DFT results

Calculations on MgTeO4 (space group P21/c) with r2SCAN yield an enthalpy of formation of -1.77 eV per atom.

With r2SCAN, we obtain for Sr6In2N (space group P-1) an enthalpy of formation of -0.54 eV per atom.

With r2SCAN, we obtain for BaSc2F8 (space group C2/m) an enthalpy of formation of -4.26 eV per atom.

With r2SCAN, we obtain for sodalite-type Mg4P6N12S an enthalpy of formation of -1.02 eV per atom.

With PBEsol, we obtain for CaAgIn4 (space group Cmcm) an enthalpy of formation of -0.28 eV per atom.

With HSE06, we obtain for baddeleyite-type ScOF an enthalpy of formation of -3.95 eV per atom.

With r2SCAN, we obtain for Zn2HfO4 (space group C2/m) an enthalpy of formation of -2.50 eV per atom.

Calculations on InAl2P3 (space group Imm2) with r²SCAN+rVV10 yield an enthalpy of formation of -0.60 eV per atom.

With optB86b-vdW, we obtain for CSe2 (space group Cmce) an enthalpy of formation of 0.74 eV per atom.

As measured, K2TiSi3O9 (wadeite, P63/m) has a formation enthalpy of -4395.1 kJ/mol (298 K, drop-solution calorimetry). Calculations on K2TiSi3O9 (space group R3) with r2SCAN yield an enthalpy of formation of -2.96 eV per atom.

With r²SCAN+rVV10, we obtain for NaZn2AlS4 (space group I-42m) an enthalpy of formation of -1.14 eV per atom.

Calculations on CoMnV4O12 (space group C2) with r²SCAN+U yield an enthalpy of formation of -2.23 eV per atom.